Compound & Space group & Case & Theory & Remark & ΔEf [eV] \\
\hline
Pb₇SnS₈ & P4/mmm & neutral vacant Pb site (site 1 of 4), 32-atom cell, from the pure elements & HSE06 hybrid DFT & doubtful: a reported test of magnetic order or of stability may not show what is said of it & 2.6 \\
Fe₆Al₂B & P6̄2m & neutral N interstitial, 27-atom cell, from the pure elements & vdW-DF2 & doubtful: it includes the strain energy of another functional's geometry & 1.2 \\
NbSe₂ICl & P1̄ & neutral vacant Cl site, 30-atom cell, from the pure elements & SevenNet-l3i5+D3(BJ) (machine-learned potential) & - & 2.2 \\
SrPd₄Ag & F4̄3m & neutral vacant Sr site, 24-atom cell, from the pure elements & PET-MAD-S 1.6 (machine-learned potential) & - & 4.2 \\
AgCu₄Sn & F4̄3m & neutral Ag antisite on the Cu site, 24-atom cell, from the pure elements & DFT-LDA & doubtful: it includes the strain energy of another functional's geometry & 0.2 \\
NiAu₄Cu₃ & Pmmm & neutral vacant Ni site, 32-atom cell, from the pure elements & SevenNet-0 (machine-learned potential) & - & 0.0 \\
RaHfS₃ & Amm2 & neutral F interstitial, 30-atom cell, from the pure elements & AM05 & doubtful: it includes the strain energy of another functional's geometry & -1.9 \\
ordered Mg₀.₂₅Cd₀.₇₅S₀.₇₅Se₀.₂₅ & P3m1 & neutral vacant S site (site 1 of 3), 32-atom cell, from the pure elements & BLYP & doubtful: it includes the strain energy of another functional's geometry & 3.3 \\
MoCu₂Al₆ & P3̄m1 & neutral Mo antisite on the Al site (4-fold site), 36-atom cell, from the pure elements & r2SCAN meta-GGA & doubtful: the cell's symmetry or starting geometry may have kept it from a lower structure & 2.2 \\
V3Sn & P4/mmm & neutral V vacancy (site 1 of 2), 32-atom cell, V-rich & DFT (PBEsol) & - & 2.3 \\
ordered Cd₀.₅Hg₀.₂₅Zn₀.₂₅Se & Amm2 & neutral vacant Se site (next to 2 Cd and 2 Zn), 32-atom cell, from the pure elements & r2SCAN meta-GGA & - & 3.1 \\
Al₇P₃As₃Sb & Imm2 & neutral vacant As site (site 3 of 3), 28-atom cell, from the pure elements & DFT-LDA & doubtful: it includes the strain energy of another functional's geometry & 4.1 \\
SrCaIr2Si2 & P4mm & neutral Sr vacancy, 24-atom cell, from the pure elements & r2SCAN meta-GGA & - & 2.4 \\
Ba3Hf2MnO9 & P-3m1 & neutral Cu interstitial, 30-atom cell, from the pure elements & AM05 & doubtful: it includes the strain energy of another functional's geometry & 4.7 \\
Ga6PAs5 & C2 & neutral Cu interstitial, 36-atom cell, from the pure elements & DFT (PBEsol) & - & 1.9 \\
Ba₂P₇Br & P2₁/m & neutral P interstitial, 40-atom cell, from the pure elements & SCAN & doubtful: it includes the strain energy of another functional's geometry & 2.0 \\
α-niobium(IV) oxide & - & neutral vacant O site (site 2 of 4), 48-atom cell, O-rich & MACE-MPA-0 (machine-learned potential) & - & 5.1 \\
CrI3 & P-31m & neutral H interstitial, 24-atom cell, Cr-rich & optB88-vdW & doubtful: it includes the strain energy of another functional's geometry & 1.1 \\
Zr₃Ti₄NiSi₈ & Pm & neutral Ni interstitial, 32-atom cell, from the pure elements & SCAN+rVV10 & doubtful: it includes the strain energy of another functional's geometry & -0.8 \\
CrMn₂C & Cmcm & neutral O interstitial, 24-atom cell, from the pure elements & vdW-DF-C09 & doubtful: it includes the strain energy of another functional's geometry & -0.4 \\
TiCoAl₄ & Amm2 & neutral vacant Ti site, 36-atom cell, from the pure elements & DFT (PBEsol) & - & 1.6 \\
NaZnSb & P4/nmm & neutral Na vacancy, under -1.5% of biaxial strain in the (001) plane, 24-atom cell, from the pure elements & DFT (PBEsol) & - & 1.0 \\
CsLiZrF₆ & P312 & neutral He interstitial, 27-atom cell, from the pure elements & DFT (PBEsol) & - & 0.1 \\
Sr2LaSbO6 & P21/c & neutral La-on-Sr antisite, 40-atom cell, from the pure elements & r2SCAN+rVV10 & - & 0.7 \\